the Al₂BAs₃ (1 0 0) surface [Imm2] (11.2 Å film) was studied in MS-B86bl (remark: doubtful: it includes the strain energy of another functional's geometry), where its surface energy per unit area equals 0.64 J m⁻².
Within HISS+SOC, the Cs₂PoCl₂Br₄ (1 0 1) surface [I4/mmm] (6.3 Å film) (remark: doubtful: it includes the strain energy of another functional's geometry) is found to have a surface energy per unit area of 0.05 J m⁻².
The (110) surface of SrGeF6 [Fm-3m] (8.9 Å film) was studied in WC (remark: doubtful: it includes the strain energy of another functional's geometry), where its surface energy per unit area equals 0.65 J m⁻².
the ordered Mg₀.₄Cd₀.₆S₀.₂Se₀.₈ (11-20) surface [R3m] (4.2 Å film) was studied in LDA, where its surface energy per unit area equals 0.50 J m⁻².
the PdPtGe (11-20) surface [P3m1] (6.1 Å film) was studied in SevenNet-l3i5 (machine-learned potential), where its surface energy per unit area equals 1.01 J m⁻².
the VSn₂ (1 0 1) surface [I4/mcm] (8.3 Å film) was studied in SevenNet-0 (machine-learned potential), where its surface energy per unit area equals 0.71 J m⁻².
Within PET-MAD-S 1.6 (machine-learned potential), the Ti₂Mo₅ (0001) surface [R-3m] (6.4 Å film) is found to have a surface energy per unit area of 3.57 J m⁻².
The (110) surface of Nb3Rh [Fm-3m] (9.0 Å film) was studied in HSE (remark: doubtful: it includes the strain energy of another functional's geometry), where its surface energy per unit area equals 2.48 J m⁻².
the HgGa₂Po₄ (1 0 1) surface [I-42m] (16.5 Å film) was studied in GGA-PBEsol, where its surface energy per unit area equals 0.35 J m⁻².
Within HSE, the HgP₂ (0 0 1) surface [P4₃2₁2] (4.9 Å film) is found to have a surface energy per unit area of 0.36 J m⁻².
the Mo₆Ag (1 0 0) surface [Fmmm] (7.8 Å film) was studied in EAM (force field), where its surface energy per unit area equals 2.22 J m⁻².
Within r²SCAN, the (100) surface of LuAg4 [I4/m] (9.9 Å film) is found to have a surface energy per unit area of 1.36 J m⁻².
the La₂AlSi (1 0 0) surface [P2₁/m] (5.8 Å film) was studied in LDA (remark: doubtful: it includes the strain energy of another functional's geometry), where its surface energy per unit area equals 1.15 J m⁻².
the Co₂Ag (10-10) surface [P-3m1] (4.5 Å film) was studied in HISS (remark: doubtful: it includes the strain energy of another functional's geometry), where its surface energy per unit area equals 1.25 J m⁻².
Within HSE, the (101) surface of MgB2S4 [I4/m] (12.3 Å film) is found to have a surface energy per unit area of 0.27 J m⁻².
The (010) surface of CsK2Br3 [Immm] (3.4 Å film) was studied in GGA-PBEsol, where its surface energy per unit area equals 0.11 J m⁻².